Calculated properties

WC run on Lu₃Li₂NaS₆ (C2/m) (remark: doubtful: it includes the strain energy of another functional's geometry) finished: ΔE_mix vs. R-3m LiLuS₂ and R-3m NaLuS₂ = 10.53 meV atom⁻¹